Computed values

HSE03 gives a Se substitutional on P ($\mathrm{Se_{P}}$) in La$_{8}$As$_{3}$P$_{3}$N (R$\bar{3}$m) (1 out of 6) a density of electronic states g(E) within roughly 0.4 eV on either side of the Fermi level of 0.525 states/eV per atom.
HSE06 hybrid DFT gives a neutral Al monovacancy ($\mathrm{V_{Al}}$) in AlTi$_{2}$C (R3m) (supercell size: 64 atoms) a density of electronic states g(E) within roughly 0.4 eV on either side of the Fermi level of 0.320 states/eV per atom.